DFT results

| crystal | symmetry | theory | result |
|---|---|---|---|
| HfZrMoRh | P4mm, tetragonal | DFT-r2SCAN | elastic stiffness constant C11 231 GPa; elastic stiffness constant C12 180 GPa; elastic stiffness constant C13 115 GPa; elastic stiffness constant C33 286 GPa; elastic stiffness constant C44 57.8 GPa; elastic stiffness constant C66 62.2 GPa |
| La6PtSe5 | C2/m, monoclinic | r2SCAN+rVV10 | 400–700 nm absorption cross section per volume of a sphere in water in the small-particle limit 21 μm²/μm³; 700–1350 nm absorption cross section per volume of a sphere in water in the small-particle limit 14 μm²/μm³ |
| Sr2YbI6 | P-31m | r2SCAN+rVV10 | heat of formation -1.83 eV per atom |
| Y6Al2CN | Fm-3m, cubic | DFT-r2SCAN | EFG Vzz (Y) -19.2 ×10²¹ V/m²; ηQ(Y) 0.00; EFG Vzz (Al) 0.00 ×10²¹ V/m²; EFG Vzz (C) 0.00 ×10²¹ V/m²; EFG Vzz (N) 0.00 ×10²¹ V/m² |